DFT results

Task: estimate the scalar-relativistic CCSD(T) result for an isolated system of one neutral xenon atom and one neutral thallium atom (lowest electronic state found, relative to the separate atoms) (remark: not checked against measurements).
Answer: interaction energy at a separation of 1.1 Å 250.8 eV

Task: estimate the scalar-relativistic ωB97M-V result for an isolated pair of neutral V and Nb atoms (lowest electronic state found, relative to the separate atoms) (remark: not checked against measurements).
Answer: interaction energy at a separation of 0.6 Å 898.0 eV, interaction energy at a separation of 0.7 Å 523.3 eV, interaction energy at a separation of 0.8 Å 297.6 eV, interaction energy at a separation of 0.9 Å 170.7 eV, interaction energy at a separation of 1 Å 99.34 eV and interaction energy at a separation of 1.1 Å 57.84 eV

Q: What does scalar-relativistic LDA give for an isolated system of one neutral nickel atom and one neutral rubidium atom (lowest electronic state found, relative to the separate atoms) (remark: not checked against measurements)?
A: The interaction energy at a separation of 0.25 Å is 10519.9 eV, the interaction energy at a separation of 0.3 Å is 6915.7 eV, the interaction energy at a separation of 0.35 Å is 4574.3 eV, the interaction energy at a separation of 0.4 Å is 3163.0 eV, the interaction energy at a separation of 0.45 Å is 2270.8 eV and the interaction energy at a separation of 0.5 Å is 1655.8 eV.

Q: What does scalar-relativistic ωB97M-V give for an isolated system of one neutral neon atom and one neutral tin atom (lowest electronic state found, relative to the separate atoms) (remark: not checked against measurements)?
A: The interaction energy at a separation of 0.5 Å is 988.1 eV, the interaction energy at a separation of 0.6 Å is 559.1 eV, the interaction energy at a separation of 0.7 Å is 337.4 eV, the interaction energy at a separation of 0.8 Å is 215.4 eV, the interaction energy at a separation of 0.9 Å is 141.1 eV and the interaction energy at a separation of 1 Å is 89.14 eV.

Task: estimate the scalar-relativistic Hartree-Fock result for an isolated pair of neutral S and Cs atoms (lowest electronic state found, relative to the separate atoms) (remark: not checked against measurements).
Answer: interaction energy at a separation of 0.25 Å 9134.7 eV, interaction energy at a separation of 0.3 Å 6081.2 eV, interaction energy at a separation of 0.35 Å 4108.7 eV, interaction energy at a separation of 0.4 Å 2885.8 eV, interaction energy at a separation of 0.45 Å 2103.3 eV and interaction energy at a separation of 0.5 Å 1583.1 eV

Q: What does scalar-relativistic ωB97M-V give for an isolated pair of neutral O and Hg atoms (lowest electronic state found, relative to the separate atoms) (remark: not checked against measurements)?
A: The interaction energy at a separation of 0.5 Å is 989.2 eV, the interaction energy at a separation of 0.6 Å is 544.4 eV, the interaction energy at a separation of 0.7 Å is 311.2 eV, the interaction energy at a separation of 0.8 Å is 184.5 eV, the interaction energy at a separation of 0.9 Å is 111.8 eV and the interaction energy at a separation of 1 Å is 68.07 eV.

Q: What does scalar-relativistic PBE0 give for an isolated system of one neutral zinc atom and one neutral silver atom (lowest electronic state found, relative to the separate atoms) (remark: not checked against measurements)?
A: The interaction energy at a separation of 2.2 Å is -0.067 eV and the interaction energy at a separation of 2.4 Å is -0.412 eV.

Task: estimate the scalar-relativistic r2SCAN result for an isolated pair of neutral Ga and Cs atoms (lowest electronic state found, relative to the separate atoms) (remark: not checked against measurements).
Answer: interaction energy at a separation of 1.3 Å 58.36 eV, interaction energy at a separation of 1.4 Å 40.55 eV, interaction energy at a separation of 1.5 Å 28.29 eV, interaction energy at a separation of 1.6 Å 19.78 eV, interaction energy at a separation of 1.8 Å 9.671 eV and interaction energy at a separation of 2 Å 4.599 eV

Task: estimate the scalar-relativistic Hartree-Fock result for an isolated pair of neutral Cl and Ca atoms (lowest electronic state found, relative to the separate atoms) (remark: not checked against measurements).
Answer: interaction energy at a separation of 0.45 Å 1055.2 eV, interaction energy at a separation of 0.5 Å 798.7 eV, interaction energy at a separation of 0.6 Å 490.2 eV, interaction energy at a separation of 0.7 Å 321.6 eV, interaction energy at a separation of 0.8 Å 212.1 eV and interaction energy at a separation of 0.9 Å 136.5 eV

Q: What does scalar-relativistic PBE0 give for an isolated system of one neutral tin atom and one neutral xenon atom (lowest electronic state found, relative to the separate atoms) (remark: not checked against measurements)?
A: The interaction energy at a separation of 1.4 Å is 66.87 eV, the interaction energy at a separation of 1.5 Å is 47.25 eV, the interaction energy at a separation of 1.6 Å is 33.53 eV, the interaction energy at a separation of 1.8 Å is 16.84 eV, the interaction energy at a separation of 2 Å is 8.331 eV and the interaction energy at a separation of 2.2 Å is 4.004 eV.

Q: What does scalar-relativistic r2SCAN give for an isolated system of one neutral tin atom and one neutral mercury atom (lowest electronic state found, relative to the separate atoms) (remark: not checked against measurements)?
A: The interaction energy at a separation of 0.4 Å is 8680.3 eV, the interaction energy at a separation of 0.45 Å is 6062.8 eV, the interaction energy at a separation of 0.5 Å is 4385.8 eV, the interaction energy at a separation of 0.6 Å is 2463.6 eV, the interaction energy at a separation of 0.7 Å is 1426.8 eV and the interaction energy at a separation of 0.8 Å is 849.9 eV.

Task: estimate the scalar-relativistic LDA result for an isolated system of one neutral scandium atom and one neutral tungsten atom (lowest electronic state found, relative to the separate atoms) (remark: not checked against measurements; lacks spin-orbit coupling, which matters here).
Answer: interaction energy at a separation of 1 Å 128.5 eV, interaction energy at a separation of 1.1 Å 77.98 eV, interaction energy at a separation of 1.2 Å 46.70 eV, interaction energy at a separation of 1.3 Å 26.66 eV, interaction energy at a separation of 1.4 Å 14.05 eV and interaction energy at a separation of 1.5 Å 6.316 eV

Task: estimate the scalar-relativistic ωB97M-V result for an isolated system of one neutral sulfur atom and one neutral nickel atom (lowest electronic state found, relative to the separate atoms) (remark: not checked against measurements).
Answer: interaction energy at a separation of 1.1 Å 32.85 eV, interaction energy at a separation of 1.2 Å 19.37 eV, interaction energy at a separation of 1.3 Å 10.65 eV, interaction energy at a separation of 1.4 Å 4.954 eV, interaction energy at a separation of 1.5 Å 1.297 eV and interaction energy at a separation of 1.6 Å -0.968 eV

Task: estimate the scalar-relativistic PBE0 result for an isolated system of one neutral potassium atom and one neutral barium atom (lowest electronic state found, relative to the separate atoms) (remark: not checked against measurements).
Answer: interaction energy at a separation of 0.6 Å 1029.7 eV, interaction energy at a separation of 0.7 Å 624.0 eV, interaction energy at a separation of 0.8 Å 404.7 eV, interaction energy at a separation of 0.9 Å 275.4 eV, interaction energy at a separation of 1 Å 191.7 eV and interaction energy at a separation of 1.1 Å 133.1 eV

Q: What does scalar-relativistic r2SCAN give for a pair of neutral V atoms in vacuum (lowest electronic state found, relative to the separate atoms) (remark: not checked against measurements; r2SCAN's free V atom has a configuration that isn't the lowest in CCSD(T))?
A: The interaction energy at a separation of 0.8 Å is 155.3 eV, the interaction energy at a separation of 0.9 Å is 88.27 eV, the interaction energy at a separation of 1 Å is 50.53 eV, the interaction energy at a separation of 1.1 Å is 28.00 eV, the interaction energy at a separation of 1.2 Å is 14.34 eV and the interaction energy at a separation of 1.3 Å is 6.230 eV.

Q: What does scalar-relativistic ωB97M-V give for an isolated system of one neutral molybdenum atom and one neutral bismuth atom (lowest electronic state found, relative to the separate atoms) (remark: not checked against measurements; lacks spin-orbit coupling, which matters here)?
A: The interaction energy at a separation of 2 Å is 3.440 eV, the interaction energy at a separation of 2.2 Å is 0.118 eV and the interaction energy at a separation of 2.4 Å is -1.170 eV.

Task: estimate the scalar-relativistic Hartree-Fock result for an isolated system of one neutral copper atom and one neutral rhodium atom (lowest electronic state found, relative to the separate atoms) (remark: not checked against measurements).
Answer: interaction energy at a separation of 0.7 Å 577.0 eV, interaction energy at a separation of 0.8 Å 336.8 eV, interaction energy at a separation of 0.9 Å 206.5 eV, interaction energy at a separation of 1 Å 130.0 eV, interaction energy at a separation of 1.1 Å 82.13 eV and interaction energy at a separation of 1.2 Å 52.58 eV

Q: What does scalar-relativistic Hartree-Fock give for an isolated system of one neutral iridium atom and one neutral platinum atom (lowest electronic state found, relative to the separate atoms) (remark: not checked against measurements; lacks spin-orbit coupling, which matters here)?
A: The interaction energy at a separation of 1.8 Å is 7.467 eV, the interaction energy at a separation of 2 Å is 2.231 eV and the interaction energy at a separation of 2.2 Å is 0.422 eV.

Q: What does scalar-relativistic Hartree-Fock give for an isolated system of one neutral sulfur atom and one neutral yttrium atom (lowest electronic state found, relative to the separate atoms) (remark: not checked against measurements)?
A: The interaction energy at a separation of 1.8 Å is 1.439 eV and the interaction energy at a separation of 2 Å is -2.157 eV.

Task: estimate the scalar-relativistic MP2 result for an isolated system of one neutral scandium atom and one neutral rhenium atom (lowest electronic state found, relative to the separate atoms) (remark: not checked against measurements).
Answer: interaction energy at a separation of 0.4 Å 4068.6 eV, interaction energy at a separation of 0.45 Å 2843.3 eV, interaction energy at a separation of 0.5 Å 2037.7 eV, interaction energy at a separation of 0.6 Å 1117.2 eV, interaction energy at a separation of 0.7 Å 638.7 eV and interaction energy at a separation of 0.8 Å 367.5 eV

Q: What does scalar-relativistic ωB97M-V give for an isolated system of one neutral nitrogen atom and one neutral niobium atom (lowest electronic state found, relative to the separate atoms) (remark: not checked against measurements)?
A: The interaction energy at a separation of 1 Å is 32.19 eV, the interaction energy at a separation of 1.1 Å is 15.22 eV, the interaction energy at a separation of 1.2 Å is 5.285 eV, the interaction energy at a separation of 1.3 Å is -0.509 eV, the interaction energy at a separation of 1.4 Å is -3.762 eV and the interaction energy at a separation of 1.5 Å is -5.384 eV.

Q: What does scalar-relativistic LDA give for an isolated system of one neutral rubidium atom and one neutral osmium atom (lowest electronic state found, relative to the separate atoms) (remark: not checked against measurements; lacks spin-orbit coupling, which matters here)?
A: The interaction energy at a separation of 1.8 Å is 3.779 eV, the interaction energy at a separation of 2 Å is 0.557 eV, the interaction energy at a separation of 2.2 Å is -0.878 eV, the interaction energy at a separation of 2.4 Å is -1.551 eV and the interaction energy at a separation of 2.6 Å is -1.881 eV.

Task: estimate the scalar-relativistic LDA result for an isolated system of one neutral iodine atom and one neutral platinum atom (lowest electronic state found, relative to the separate atoms) (remark: not checked against measurements; lacks spin-orbit coupling, which matters here).
Answer: interaction energy at a separation of 2 Å -1.816 eV and interaction energy at a separation of 2.2 Å -3.747 eV

Q: What does scalar-relativistic MP2 give for an isolated system of one neutral yttrium atom and one neutral osmium atom (lowest electronic state found, relative to the separate atoms) (remark: not checked against measurements; lacks spin-orbit coupling, which matters here)?
A: The interaction energy at a separation of 1.1 Å is 135.3 eV, the interaction energy at a separation of 1.2 Å is 81.21 eV, the interaction energy at a separation of 1.3 Å is 47.46 eV and the interaction energy at a separation of 1.4 Å is 26.23 eV.

Task: estimate the scalar-relativistic MP2 result for an isolated pair of neutral Rb and Cd atoms (lowest electronic state found, relative to the separate atoms) (remark: not checked against measurements).
Answer: interaction energy at a separation of 1.5 Å 30.05 eV, interaction energy at a separation of 1.6 Å 21.42 eV, interaction energy at a separation of 1.8 Å 11.43 eV, interaction energy at a separation of 2 Å 6.512 eV, interaction energy at a separation of 2.2 Å 3.808 eV and interaction energy at a separation of 2.4 Å 2.237 eV

Task: estimate the scalar-relativistic PBE0 result for an isolated system of one neutral chlorine atom and one neutral selenium atom (lowest electronic state found, relative to the separate atoms) (remark: not checked against measurements).
Answer: interaction energy at a separation of 0.2 Å 10750.7 eV, interaction energy at a separation of 0.25 Å 6594.4 eV, interaction energy at a separation of 0.3 Å 4272.0 eV, interaction energy at a separation of 0.35 Å 2918.5 eV, interaction energy at a separation of 0.4 Å 2089.6 eV and interaction energy at a separation of 0.45 Å 1543.9 eV

Task: estimate the scalar-relativistic r2SCAN result for an isolated pair of neutral Be and Rb atoms (lowest electronic state found, relative to the separate atoms) (remark: not checked against measurements).
Answer: interaction energy at a separation of 2.4 Å 0.783 eV, interaction energy at a separation of 2.6 Å 0.394 eV, interaction energy at a separation of 2.8 Å 0.082 eV and interaction energy at a separation of 3 Å -0.159 eV

Q: What does scalar-relativistic MP2 give for an isolated pair of neutral K and Te atoms (lowest electronic state found, relative to the separate atoms) (remark: not checked against measurements)?
A: The interaction energy at a separation of 0.25 Å is 10209.4 eV, the interaction energy at a separation of 0.3 Å is 6722.3 eV, the interaction energy at a separation of 0.35 Å is 4536.1 eV, the interaction energy at a separation of 0.4 Å is 3190.7 eV, the interaction energy at a separation of 0.45 Å is 2324.6 eV and the interaction energy at a separation of 0.5 Å is 1746.2 eV.

Task: estimate the scalar-relativistic PBE0 result for an isolated system of one neutral argon atom and one neutral lead atom (lowest electronic state found, relative to the separate atoms) (remark: not checked against measurements; lacks spin-orbit coupling, which matters here).
Answer: interaction energy at a separation of 2.8 Å 0.124 eV and interaction energy at a separation of 3 Å 0.019 eV

Task: estimate the scalar-relativistic PBE0 result for an isolated pair of neutral Ge and Br atoms (lowest electronic state found, relative to the separate atoms) (remark: not checked against measurements).
Answer: interaction energy at a separation of 0.6 Å 1012.6 eV, interaction energy at a separation of 0.7 Å 567.4 eV, interaction energy at a separation of 0.8 Å 325.9 eV, interaction energy at a separation of 0.9 Å 197.7 eV, interaction energy at a separation of 1 Å 125.1 eV and interaction energy at a separation of 1.1 Å 81.08 eV

Task: estimate the scalar-relativistic ωB97M-V result for an isolated system of one neutral scandium atom and one neutral lanthanum atom (lowest electronic state found, relative to the separate atoms) (remark: not checked against measurements).
Answer: interaction energy at a separation of 2.2 Å -0.517 eV and interaction energy at a separation of 2.4 Å -0.874 eV

Q: What does scalar-relativistic PBE0 give for an isolated system of one neutral nickel atom and one neutral platinum atom (lowest electronic state found, relative to the separate atoms) (remark: not checked against measurements; lacks spin-orbit coupling, which matters here)?
A: The interaction energy at a separation of 1 Å is 153.9 eV, the interaction energy at a separation of 1.1 Å is 94.37 eV, the interaction energy at a separation of 1.2 Å is 57.99 eV, the interaction energy at a separation of 1.3 Å is 35.35 eV, the interaction energy at a separation of 1.4 Å is 21.07 eV and the interaction energy at a separation of 1.5 Å is 11.89 eV.